At the PBEsol on HSE06 geometries level, the magnesium–vacancy complex (Mg_Si–V_N) in beta-trisilicon tetranitride (charge -2, spin 1/2, on the N site with 3 Si at a mean 1.73 Å, about Cs symmetry, nucleus: N with 3 Si at 1.72 to 1.78 Å, 4.5 Å from the atom with the most spin) shows an a_iso(¹⁴N) of 35.0 MHz, a nitrogen-14 anisotropic hyperfine parameter (A∥ − a)/2 of 3.67 MHz, an e²Qq/h (¹⁴N) of -2.06 MHz and a net spin within the atom's Voronoi cell of 0.083 electrons. According to HSE06 hybrid DFT, the oxygen–vacancy complex (O_N–V_Ga) in gallium(III) nitride (charge +1, spin 3/2, about Cs symmetry, nucleus: N with 4 Ga at 1.94 to 1.96 Å, 2.98 Å from the atom with the most spin, mean of 2 alike) (remark: a state with opposed spins is lower; the ground state is unsure) has an a_iso(¹⁴N) of 1.67 MHz, a nitrogen-14 anisotropic hyperfine parameter (A∥ − a)/2 of 0.82 MHz, an e²Qq/h (¹⁴N) of 0.13 MHz, a quadrupole asymmetry parameter of 0.77, a net spin within the atom's Voronoi cell of 0.043 electrons and an atomic s spin population ρ_s (PAW sphere) of 0.002 electrons. At the DD-PBE0 on HSE06 geometries level, a vacancy of N in wurtzite AlN in P63mc (charge -2, spin 1/2, about Cs symmetry, nucleus: N with 4 Al at 1.86 to 1.95 Å, 3.51 Å from the atom with the most spin, mean of 2 alike) shows an a_iso(¹⁴N) of 27.0 MHz, a nitrogen-14 anisotropic hyperfine parameter (A∥ − a)/2 of 2.34 MHz, an e²Qq/h (¹⁴N) of -0.22 MHz and a net spin within the atom's Voronoi cell of 0.057 electrons.